## TeZn, diffusion of interstitial Ta, q=+2, unpaired electrons: 3
r2SCAN meta-GGA results
remark: The search reached its limit of time before it had tried every likely hop, so a lower path is likelier than usual; If the spin changes on the way, to 1 unpaired electrons, the barrier in r2SCAN could be as low as 1.74 eV
E_mig for 3D diffusion: 1.87 eV